First-principles data

Cu₂PdSi (I4̄m2, No. 119) by WC (remark: doubtful) → average vF 7.520 10⁵ m/s
AlInNbZr (P4mm, No. 99) by r2SCAN meta-GGA (remark: doubtful) → average vF 4.292 10⁵ m/s
L12 Ni₃Sn by MS2 → average vF 1.519 10⁵ m/s
CaZn (Cmcm) by WC (remark: doubtful) → average vF 4.529 10⁵ m/s